Formula	System	Method	Remark	Stable charge across the gap of monolayer MoS2 [e]
an O vacancy near the interface of amorphous HfO2 on monolayer MoS2	5.0 Å into the amorphous HfO2 from interface 2, at a site bonded to 3 Hf	r2SCAN+rVV10	one site in one model; shallow levels aren't counted; the defect moves or rebonds away from this site; a lower structure may be missing	2
(V_O + 2H) defect near the interface of amorphous SiO2 with a MoS2 monolayer	1.8 Å into the amorphous SiO2 from interface 1	TASK	one site in one model; shallow levels aren't counted	0.00